First-principles data

| compound | space group | case | theory | remark | result | lab value |
|---|---|---|---|---|---|---|
| Pd₄W | #87 | - | GGA-PBEsol | - | DOS near E_F (about ±0.4 eV) 0.691 states/eV per atom | - |
| Ru₃ZrO₈ | #71 | - | GGA-PBEsol | - | DOS near E_F (about ±0.4 eV) 0.628 states/eV per atom | - |
| NiFe₃Ti₈ | #89 | - | r²SCAN | - | DOS near E_F (about ±0.4 eV) 1.075 states/eV per atom; VRH shear modulus G 23.76 GPa; Young's modulus E in the Hill approximation 67.71 GPa; C11 187.1 GPa; C12 184.6 GPa; C13 84.52 GPa | - |
| Fe2PbO4 | Fd-3m | - | MS2 | not the ground state | DOS near E_F (about ±0.4 eV) 0.646 states/eV per atom; spin polarization ratio near the Fermi energy -79.36 %; largest on-site spin moment 0.871 μB | - |
| Pt₃GeSe₄Te₄ | #8 | - | optB88-vdW | - | DOS near E_F (about ±0.4 eV) 0.362 states/eV per atom | - |
| Mo8SiGe3 | P422 | - | GGA-PBEsol | - | DOS near E_F (about ±0.4 eV) 0.803 states/eV per atom; VRH shear modulus G 93.21 GPa; Young's modulus E in the Hill approximation 247.6 GPa; highest zone-center phonon frequency of the computed cell 425.5 1/cm; ΔE_mix vs. I4/mcm Mo₂Si and I4/mcm Mo₂Ge 5.135 meV/atom; Poisson's ratio (Voigt–Reuss–Hill average) 0.328 | - |
| GaPt | #221 | - | HSE | - | DOS near E_F (about ±0.4 eV) 0.313 states/eV per atom; highest zone-center phonon frequency of the computed cell 176.8 1/cm | - |
| Fe₂SrP₂ | #139 | - | GGA-PBEsol | - | DOS near E_F (about ±0.4 eV) 0.563 states/eV per atom; VRH shear modulus G 64.42 GPa; Young's modulus E in the Hill approximation 158.3 GPa; C11 241.1 GPa; C12 73.00 GPa; C13 66.33 GPa | - |
| Fe₂As | #129 | - | r²SCAN | - | DOS near E_F (about ±0.4 eV) 0.572 states/eV per atom; spin polarization ratio near the Fermi energy -36.15 %; largest on-site spin moment 2.958 μB | ordered moment = 2.05 μB (Cu2Sb type, for Fe, M(II) site) |
| Zn₄Cu₆VTa | #139 | +1.2% [110]/[001] shear strain | MS-B86bl | - | DOS near E_F (about ±0.4 eV) 0.487 states/eV per atom | - |
| Au₂V₃Zr₃ | #155 | - | HSE | - | DOS near E_F (about ±0.4 eV) 0.549 states/eV per atom; highest zone-center phonon frequency of the computed cell 304.3 1/cm; ΔE_mix vs. Pm-3n V₃Au and Pm-3n Zr₃Au 56.35 meV/atom | - |
| Nb₄Se₇S | #156 | - | r2SCAN+D3(BJ) | - | DOS near E_F (about ±0.4 eV) 0.535 states/eV per atom; highest zone-center phonon frequency of the computed cell 341.3 1/cm; ΔE_mix vs. P-3m1 NbSe₂ and P-3m1 NbS₂ 0.512 meV/atom | - |
| Sn₂Ir₂Zn | #12 | - | HSE | - | DOS near E_F (about ±0.4 eV) 0.311 states/eV per atom | - |
| Au₃NbTa | #63 | - | HISS | - | DOS near E_F (about ±0.4 eV) 0.479 states/eV per atom; ΔE_mix vs. I4/mmm Nb₂Au₃ and I4/mmm Ta₂Au₃ -7.502 meV/atom | - |
| Sc₆N₃S₂O | #12 | - | r²SCAN | - | DOS near E_F (about ±0.4 eV) 0.296 states/eV per atom; highest zone-center phonon frequency of the computed cell 505.1 1/cm; ΔE_mix vs. R-3m Sc₂NO and R-3m Sc₂NS 74.51 meV/atom | - |
| NiCo₃ | #221 | - | LDA | - | DOS near E_F (about ±0.4 eV) 1.208 states/eV per atom; spin polarization ratio near the Fermi energy -57.09 %; largest on-site spin moment 1.616 μB | - |
| Zr₂TiWS₈ | #12 | - | GGA-PBEsol | - | DOS near E_F (about ±0.4 eV) 0.377 states/eV per atom; VRH shear modulus G 31.50 GPa; Young's modulus E in the Hill approximation 77.64 GPa; highest zone-center phonon frequency of the computed cell 361.3 1/cm; Poisson's ratio (Voigt–Reuss–Hill average) 0.232; polycrystalline longitudinal elastic wave velocity v_l 4.412 km/s | - |
| TaHf₃S₆TeSe | #8 | - | r2SCAN+rVV10 | - | DOS near E_F (about ±0.4 eV) 0.344 states/eV per atom | - |
| Pt₂Zr₂Se₇Te | #156 | uniaxial [1-100] strain of +1.5% | HSE06+D3(BJ) | - | DOS near E_F (about ±0.4 eV) 0.160 states/eV per atom; energy relative to the unstrained structure 1.873 meV/atom; tension-positive uniaxial stress 1.845 GPa | - |
| In2Ge2Te7 | Fd-3m | - | SCAN | - | DOS near E_F (about ±0.4 eV) 0.809 states/eV per atom | - |
| Cu₂LaSi₂ | #69 | - | LDA | - | DOS near E_F (about ±0.4 eV) 0.294 states/eV per atom | - |
| LuTi2Al4 | I4/mmm | - | r²SCAN | - | DOS near E_F (about ±0.4 eV) 0.829 states/eV per atom; highest zone-center phonon frequency of the computed cell 382.9 1/cm | - |
| PdMgSrGe₂ | #22 | - | mBEEF | - | DOS near E_F (about ±0.4 eV) 0.376 states/eV per atom | - |
| ReB₂ | #194 | - | HSE | - | DOS near E_F (about ±0.4 eV) 0.306 states/eV per atom | - |
| AgZn₃Ca₈ | #89 | - | r²SCAN | - | DOS near E_F (about ±0.4 eV) 0.778 states/eV per atom | - |
| AlOsO₄ | #14 | - | LDA | - | DOS near E_F (about ±0.4 eV) 0.558 states/eV per atom; spin polarization ratio near the Fermi energy -10.16 %; largest on-site spin moment 0.367 μB | - |
| SnV₄Zr₄Ge₃ | #107 | - | HSE12s | - | DOS near E_F (about ±0.4 eV) 0.349 states/eV per atom; ΔE_mix vs. P4/nmm ZrVSn and P4/nmm ZrVGe 17.70 meV/atom | - |
| YMnRuSi2 | I-4m2 | - | LDA | - | DOS near E_F (about ±0.4 eV) 0.588 states/eV per atom; spin polarization ratio near the Fermi energy -22.71 %; largest on-site spin moment 2.421 μB | - |
| AlB2-type MgB₂ | - | - | vdW-DF-cx | - | DOS near E_F (about ±0.4 eV) 0.230 states/eV per atom | - |
| Hf6ZrTiPd4 | I4mm | - | r²SCAN | - | DOS near E_F (about ±0.4 eV) 0.649 states/eV per atom; highest zone-center phonon frequency of the computed cell 228.8 1/cm; ΔE_mix vs. P4mm Hf₃TiPd₂ and P4mm Hf₃ZrPd₂ 6.245 meV/atom | - |
| PtFrO₂ | #63 | - | r²SCAN | - | DOS near E_F (about ±0.4 eV) 0.517 states/eV per atom | - |
| AlGa₃Sb₃N | #25 | - | BEEF-vdW | - | DOS near E_F (about ±0.4 eV) 0.164 states/eV per atom | - |